## W2Ru3Pt3 (space group #187)
MS2 results
N(E) within ~0.2 eV of E_F: 0.637 states/eV per atom

## Au2AgZn (space group #65)
DFT-LDA results
N(E) within ~0.2 eV of E_F: 0.288 states/eV per atom
average electron speed at the Fermi level: 9.549 10⁵ m/s